First-principles data

1. low-density amorphous InGaZnO4 (4.75 g/cm³), In atom (neighbours O at 2.07, 2.10, 2.10 and 2.44 Å; H at 1.80 Å; nearest metal Ga at 3.05 Å; 1.8 Å from the defect) at interstitial H (charge -1; as H on metal; nearest metals In at 1.8 Å, Ga at 3.0 Å, Ga at 3.0 Å, In at 3.0 Å and Zn at 3.1 Å): r²SCAN (remark: such values missed their lab check, which had only other elements; a learned potential made the glass; usually not the lowest form at this charge) quadrupole coupling constant C_Q of ¹¹⁵In 285 MHz, electric field gradient asymmetry parameter 0.36